Computed values

Crystal, Space group, Functional, Result
YNi3AuB, P6/mmm, DFT-r2SCAN, states at Fermi level with spin-orbit coupling 0.45 per eV per atom
TiRhIrZn, F-43m, DFT-r2SCAN, states at Fermi level with spin-orbit coupling 0.10 per eV per atom; cohesive energy with spin-orbit coupling 5.26 eV/atom